Formula; Case; Method; Remark; Result
gas-phase dissociation Si(OtBu)3⁺ → Si(OtBu)2⁺ + OtBu; -; ωB97M-V//ωB97X-D3(BJ); not checked against measurements; ΔE_diss(0 K) 5.54 eV
amorphous HfO2 with 6.7 OH/nm²; "(cyclopentadienyl)tris(dimethylamido)hafnium adsorbed on a full inhibitor layer of iodoethane (bound by EtI → C2H5* + I*; 1.7 per nm²), less one molecule per cell,, 1.19 nm² periodic slab, gas held at 10 Pa"; transition-state theory on ωB97M-V//r²SCAN+rVV10; "not checked against measurements; one patch of a glass that a learned potential made; with estimated vibrations"; log₁₀ of the equilibrium fractional surface coverage of the undissociated molecule at 250 °C, reactions excluded -1.5